zinc-blende InP (F-43m, No. 216), Mg–vacancy complex (Mg_{In}–V_{P}), charge +2, atom: Mg with 3 P at 2.44 Å, part of the defect by r2SCAN ΔSCF (remark: such values missed their lab check, which had only other elements; one k-point can split like atoms by about 0.3 eV; the frozen core may make Mg's shifts 10 to 20% too large) → Mg 2p binding energy minus that of magnesium substituting for indium in charge state -1 1.33 eV, initial-state contribution to the Mg 2p core-level shift relative to substitutional Mg on the In site in charge state -1 1.30 eV, final-state screening term in ΔEB(Mg 2p) relative to Mg_In(q = -1) 0.03 eV
4H-CSi, Mg–O complex (Mg_{Si}–O_{i}), 4H polytype, charge 0, on the C site with 4 Si at 1.88 to 1.90 Å and the Si site with 4 C at 1.88 to 1.89 Å, atom: Mg with 1 O at 1.97 Å and 4 C at 2.03 to 2.41 Å, part of the defect by PBEsol ΔSCF on r2SCAN geometries (remark: such values missed their lab check, which had only other elements; the frozen core may make Mg's shifts 10 to 20% too large) → Mg 2p binding energy minus that of magnesium substituting for silicon in charge state -2 1.60 eV